Formula  Symmetry  Theory  Conduction-band effective mass [m_0]
KTlBr2  P-3m1, No. 164  PBE  0.41